According to HSE, CeCuGe [P63/mmc] (-1.6% biaxial strain in the (0001) plane) has a calculated E_g of 0.0 eV.
According to DD-r2SCANH, RbKAu2C4 [I4/mmm] has a calculated E_g of 3.8 eV.
According to DFT-LDA, Ni3PdSi8 [Pm-3m] has a bulk modulus of 157 GPa.
At the LAK level, CdIn2Zr [P4/mmm, No. 123] (remark: doubtful: it includes the strain energy of another functional's geometry) shows a formation energy per atom of -0.2 eV/atom.
At the r²SCAN level, LiMg2Y3 [P4/mmm, No. 123] shows a min. optical phonon freq. at Γ (imag. as negative) of 76.29 cm⁻¹.
According to r²SCAN, ScPdCoGa [F-43m] (remark: not the ground state) has a net magnetization of 0.3 μ_B/atom.
According to OFR2, AsBiLu2 [R-3m, No. 166] (biaxially strained by +2.4% in the (0001) plane, cell otherwise fixed) has a DOS within ~0.2 eV of E_F of 0.143 states/eV per atom, an energy relative to the unstrained structure of 14.62 meV per atom and a half-trace of the in-plane stress tensor (compression negative) of 3.678 GPa.
At the DFT-LDA level, ORb [Immm, No. 71] shows an atomic volume of 20 Å³/atom.